Simulation summary

hybrid DFT (HSE06) gives Ac3 Ho1 K4 S8 (R-3m, rhombohedral) (remark: 4f levels left out) a theoretical band gap of 3.47 eV. hybrid DFT (HSE06) predicts that Ge1 K2 Np1 Te4 (P2/m, monoclinic) has a theoretical band gap of 0.95 eV. r2SCAN+rVV10 predicts that C20H24BrNO3 (P1) has a theoretical band gap of 2.87 eV. DFT (r2SCAN) gives Ag5 Ga4 (Immm, orthorhombic) a theoretical band gap of 0.00 eV.